{"compound": "calcium molybdenum iron silicide Ca₂MoFeSi₂", "space_group": "P4̄m2", "system": "at 6 gigapascals", "method": "optB88-vdW", "net magnetic moment μ [μB/atom]": 0.37}